{"compound": "zinc blende gallium antimonide", "space_group": "F-43m, cubic", "system": "Mo interstitial", "method": "r2SCAN+rVV10", "remark": "this charge state isn't settled", "Bader charge of the Mo atom in charge state +2 [e]": 0.51}
{"compound": "adatom-bearing Mo(110)", "system": "added Mo atom (originally bonded to 4 Mo) carrying 2 acac, 1.75 nm² slab cell", "method": "r2SCAN+rVV10", "remark": "a state may be metastable", "QTAIM charge of the Mo atom [e]": 1.22, "overall QTAIM (Bader) charge of the ligands [e]": -3.66, "Mo atom outward displacement [Å]": 0.19, "CN of Mo to the surface (remaining bonds, excluding ligands)": 0.0}
{"compound": "ordered Ge0.25Si0.75", "space_group": "P-4m2, tetragonal", "system": "Mo replacing Si, ordered alloy, 1c site with 4 Si nearest neighbors at an average distance of 2.36 Å", "method": "r2SCAN", "remark": "may be far off, from a poor partition", "Bader charge of the Mo atom in charge state 0 [e]": 0.29, "Bader charge of the Mo atom in charge state -1 [e]": 0.19}
{"compound": "GaAl7N8", "space_group": "Cm", "system": "Mo on Ga's site, an ordered alloy", "method": "r2SCAN", "Bader charge of the Mo atom in charge state +3 [e]": 2.33, "Bader charge of the Mo atom in charge state +2 [e]": 2.09, "Bader charge of the Mo atom in charge state +1 [e]": 1.83, "Bader charge of the Mo atom in charge state -1 [e]": 1.11, "Bader charge of the Mo atom in charge state -2 [e]": 0.69}